Simulation summary

CaRu2GeAs (No. 107) / r2SCAN / plasma frequency 3.72 eV / rms Fermi velocity 4.16 ×10⁵ m/s / resistivity times mean free path 16.1 ×10⁻¹⁶ Ω m² / lowest plasma frequency 3.49 eV / highest plasma frequency 4.13 eV / resistivity times mean free path along best axis 12.5 ×10⁻¹⁶ Ω m²
Co4Rh3Ir2 (No. 12) / r2SCAN / plasma frequency 4.64 eV / rms Fermi velocity 3.73 ×10⁵ m/s / resistivity times mean free path 9.58 ×10⁻¹⁶ Ω m² / lowest plasma frequency 2.82 eV / highest plasma frequency 6.24 eV / resistivity times mean free path along best axis 5.72 ×10⁻¹⁶ Ω m²
K4PaNp3S8 (No. 166) / r2SCAN+rVV10 / plasma frequency 0.86 eV / rms Fermi velocity 1.73 ×10⁵ m/s / resistivity times mean free path 123 ×10⁻¹⁶ Ω m² / lowest plasma frequency 0.84 eV / highest plasma frequency 0.90 eV / resistivity times mean free path along best axis 116 ×10⁻¹⁶ Ω m²
CuMgO2 (Cmmm) / r2SCAN+U / plasma frequency 0.88 eV / rms Fermi velocity 1.11 ×10⁵ m/s / resistivity times mean free path 87.4 ×10⁻¹⁶ Ω m² / lowest plasma frequency 0.21 eV / highest plasma frequency 1.18 eV / resistivity times mean free path along best axis 48.5 ×10⁻¹⁶ Ω m²
Sn2Te2Se (No. 166) / r2SCAN+rVV10 / plasma frequency 3.42 eV / rms Fermi velocity 5.67 ×10⁵ m/s / resistivity times mean free path 25.3 ×10⁻¹⁶ Ω m² / lowest plasma frequency 3.12 eV / highest plasma frequency 3.57 eV / resistivity times mean free path along best axis 24.4 ×10⁻¹⁶ Ω m²
YNiB4 (No. 139) / r2SCAN / plasma frequency 2.72 eV / rms Fermi velocity 3.17 ×10⁵ m/s / resistivity times mean free path 23.1 ×10⁻¹⁶ Ω m² / lowest plasma frequency 2.69 eV / highest plasma frequency 2.78 eV / resistivity times mean free path along best axis 21.8 ×10⁻¹⁶ Ω m²
Ba2ZnGe (P21/m) / r2SCAN / plasma frequency 0.86 eV / rms Fermi velocity 2.14 ×10⁵ m/s / resistivity times mean free path 157 ×10⁻¹⁶ Ω m² / lowest plasma frequency 0.70 eV / highest plasma frequency 1.08 eV / resistivity times mean free path along best axis 113 ×10⁻¹⁶ Ω m²
Zr5Ru4Ag (No. 123) / r2SCAN / plasma frequency 3.83 eV / rms Fermi velocity 4.98 ×10⁵ m/s / resistivity times mean free path 18.2 ×10⁻¹⁶ Ω m² / lowest plasma frequency 2.41 eV / highest plasma frequency 4.36 eV / resistivity times mean free path along best axis 13.9 ×10⁻¹⁶ Ω m²
Ba2PtAu (No. 11) / r2SCAN / plasma frequency 3.71 eV / rms Fermi velocity 5.54 ×10⁵ m/s / resistivity times mean free path 21.1 ×10⁻¹⁶ Ω m² / lowest plasma frequency 3.29 eV / highest plasma frequency 3.98 eV / resistivity times mean free path along best axis 19.1 ×10⁻¹⁶ Ω m²
Hf3Zr3GeSb2 (No. 189) / r2SCAN / plasma frequency 1.78 eV / rms Fermi velocity 3.23 ×10⁵ m/s / resistivity times mean free path 52.4 ×10⁻¹⁶ Ω m² / lowest plasma frequency 1.76 eV / highest plasma frequency 1.81 eV / resistivity times mean free path along best axis 52.1 ×10⁻¹⁶ Ω m²
Ho2Ru3Ge5 (No. 72) / r2SCAN / plasma frequency 1.47 eV / rms Fermi velocity 3.43 ×10⁵ m/s / resistivity times mean free path 84.6 ×10⁻¹⁶ Ω m² / lowest plasma frequency 0.79 eV / highest plasma frequency 1.95 eV / resistivity times mean free path along best axis 52.1 ×10⁻¹⁶ Ω m²
Co4PtAl5 (No. 123) / r2SCAN / plasma frequency 4.08 eV / rms Fermi velocity 5.46 ×10⁵ m/s / resistivity times mean free path 17.4 ×10⁻¹⁶ Ω m² / lowest plasma frequency 4.03 eV / highest plasma frequency 4.11 eV / resistivity times mean free path along best axis 17.2 ×10⁻¹⁶ Ω m²
Y3Pt12Sb (No. 123) / r2SCAN / plasma frequency 2.97 eV / rms Fermi velocity 3.34 ×10⁵ m/s / resistivity times mean free path 21.4 ×10⁻¹⁶ Ω m² / lowest plasma frequency 2.42 eV / highest plasma frequency 3.21 eV / resistivity times mean free path along best axis 19.1 ×10⁻¹⁶ Ω m²
AgRhSnS3 (No. 63) / r2SCAN / plasma frequency 0.85 eV / rms Fermi velocity 1.95 ×10⁵ m/s / resistivity times mean free path 157 ×10⁻¹⁶ Ω m² / lowest plasma frequency 0.73 eV / highest plasma frequency 0.95 eV / resistivity times mean free path along best axis 147 ×10⁻¹⁶ Ω m²
MgPd6Ag5 (No. 65) / r2SCAN / plasma frequency 5.98 eV / rms Fermi velocity 7.57 ×10⁵ m/s / resistivity times mean free path 11.6 ×10⁻¹⁶ Ω m² / lowest plasma frequency 5.58 eV / highest plasma frequency 6.18 eV / resistivity times mean free path along best axis 10.4 ×10⁻¹⁶ Ω m²
Ti2SnP (No. 160) / r2SCAN / plasma frequency 3.74 eV / rms Fermi velocity 3.76 ×10⁵ m/s / resistivity times mean free path 15.5 ×10⁻¹⁶ Ω m² / lowest plasma frequency 2.84 eV / highest plasma frequency 4.12 eV / resistivity times mean free path along best axis 12.6 ×10⁻¹⁶ Ω m²
La6Al2Sn (No. 71) / r2SCAN / plasma frequency 1.43 eV / rms Fermi velocity 1.75 ×10⁵ m/s / resistivity times mean free path 46.2 ×10⁻¹⁶ Ω m² / lowest plasma frequency 1.20 eV / highest plasma frequency 1.60 eV / resistivity times mean free path along best axis 38.8 ×10⁻¹⁶ Ω m²
Ba2PtAu3 (No. 25) / r2SCAN / plasma frequency 3.63 eV / rms Fermi velocity 6.84 ×10⁵ m/s / resistivity times mean free path 26.7 ×10⁻¹⁶ Ω m² / lowest plasma frequency 2.78 eV / highest plasma frequency 4.17 eV / resistivity times mean free path along best axis 19.4 ×10⁻¹⁶ Ω m²
CuAu2ZnAl (No. 11) / r2SCAN / plasma frequency 6.16 eV / rms Fermi velocity 10.8 ×10⁵ m/s / resistivity times mean free path 14.5 ×10⁻¹⁶ Ω m² / lowest plasma frequency 5.04 eV / highest plasma frequency 6.75 eV / resistivity times mean free path along best axis 11.9 ×10⁻¹⁶ Ω m²
Pd7SbP2 (I4/mmm) / r2SCAN / plasma frequency 4.38 eV / rms Fermi velocity 4.97 ×10⁵ m/s / resistivity times mean free path 13.6 ×10⁻¹⁶ Ω m² / lowest plasma frequency 2.20 eV / highest plasma frequency 5.13 eV / resistivity times mean free path along best axis 9.84 ×10⁻¹⁶ Ω m²
Eu2O2(CN2) (No. 164) / r2SCAN / plasma frequency 0.33 eV / rms Fermi velocity 0.61 ×10⁵ m/s / resistivity times mean free path 331 ×10⁻¹⁶ Ω m² / lowest plasma frequency 0.20 eV / highest plasma frequency 0.38 eV / resistivity times mean free path along best axis 258 ×10⁻¹⁶ Ω m²
La6CuZn5 (No. 71) / r2SCAN / plasma frequency 3.56 eV / rms Fermi velocity 3.73 ×10⁵ m/s / resistivity times mean free path 16.7 ×10⁻¹⁶ Ω m² / lowest plasma frequency 3.24 eV / highest plasma frequency 3.81 eV / resistivity times mean free path along best axis 14.8 ×10⁻¹⁶ Ω m²
Ba2Pd5Ga3 (No. 72) / r2SCAN / plasma frequency 2.96 eV / rms Fermi velocity 4.40 ×10⁵ m/s / resistivity times mean free path 27.1 ×10⁻¹⁶ Ω m² / lowest plasma frequency 2.26 eV / highest plasma frequency 3.31 eV / resistivity times mean free path along best axis 22.8 ×10⁻¹⁶ Ω m²
V2Se3S (No. 6) / r2SCAN+rVV10 / plasma frequency 1.90 eV / rms Fermi velocity 2.69 ×10⁵ m/s / resistivity times mean free path 44.1 ×10⁻¹⁶ Ω m² / lowest plasma frequency 1.24 eV / highest plasma frequency 2.33 eV / resistivity times mean free path along best axis 32.1 ×10⁻¹⁶ Ω m²
ScFe2P2 (No. 139) / r2SCAN / plasma frequency 3.87 eV / rms Fermi velocity 3.84 ×10⁵ m/s / resistivity times mean free path 14.4 ×10⁻¹⁶ Ω m² / lowest plasma frequency 3.34 eV / highest plasma frequency 4.76 eV / resistivity times mean free path along best axis 10.5 ×10⁻¹⁶ Ω m²
RbFeCrS3 (No. 11) / r2SCAN / plasma frequency 0.38 eV / rms Fermi velocity 0.97 ×10⁵ m/s / resistivity times mean free path 377 ×10⁻¹⁶ Ω m² / lowest plasma frequency 0.27 eV / highest plasma frequency 0.47 eV / resistivity times mean free path along best axis 270 ×10⁻¹⁶ Ω m²
Nb6FeIn (No. 200) / r2SCAN / plasma frequency 2.82 eV / rms Fermi velocity 2.56 ×10⁵ m/s / resistivity times mean free path 18.0 ×10⁻¹⁶ Ω m²
Sc5Al2Bi2 (No. 64) / r2SCAN / plasma frequency 1.69 eV / rms Fermi velocity 2.14 ×10⁵ m/s / resistivity times mean free path 39.3 ×10⁻¹⁶ Ω m² / lowest plasma frequency 0.79 eV / highest plasma frequency 2.03 eV / resistivity times mean free path along best axis 26.7 ×10⁻¹⁶ Ω m²
AuIr5S8 (F-43m) / r2SCAN / plasma frequency 1.34 eV / rms Fermi velocity 1.73 ×10⁵ m/s / resistivity times mean free path 51.0 ×10⁻¹⁶ Ω m² / spin polarisation of current 100 %
Ca5InGa2 (No. 140) / r2SCAN / plasma frequency 2.27 eV / rms Fermi velocity 3.30 ×10⁵ m/s / resistivity times mean free path 33.6 ×10⁻¹⁶ Ω m² / lowest plasma frequency 2.12 eV / highest plasma frequency 2.55 eV / resistivity times mean free path along best axis 28.9 ×10⁻¹⁶ Ω m²
Y2RuSn (No. 123) / r2SCAN / plasma frequency 4.08 eV / rms Fermi velocity 6.23 ×10⁵ m/s / resistivity times mean free path 20.5 ×10⁻¹⁶ Ω m² / lowest plasma frequency 3.88 eV / highest plasma frequency 4.17 eV / resistivity times mean free path along best axis 20.1 ×10⁻¹⁶ Ω m²
Sr4Bi3 (No. 220) / r2SCAN+rVV10 / plasma frequency 1.76 eV / rms Fermi velocity 2.28 ×10⁵ m/s / resistivity times mean free path 40.8 ×10⁻¹⁶ Ω m²